Computed values

An In atom (bonded to 6 O; 3.94 Å from the defect) at interstitial H (charge -1; as H on metal; nearest metals In at 1.8 Å, In at 2.7 Å, Zn at 2.9 Å, In at 2.9 Å and Zn at 3.5 Å) in a-In-Zn-O (cation ratio In:Zn = 1:1) was studied in r2SCAN (remark: not checked against measurements; a learned potential made the glass; the structure isn't a minimum in HSE06; usually not the lowest form at this charge; without the cell's charged background, about 0.2 eV higher per unit of positive charge; with the core hole its sign may differ), where its initial-state In 1s binding energy relative to the average for indium in the defect-free film equals 0.01 eV and its change in the atom's initial-state In 1s binding energy on introducing the defect equals -0.08 eV.

Zn_i in amorphous La₂O₃ (charge state +1, averaged over the lowest-energy site in each cell) was studied in r2SCAN (remark: a learned potential made the glass; charge or spin leaves the guest in some cells), where its q_Bader(Zn) equals 0.85 e and its total spin moment M_tot equals 1 μB.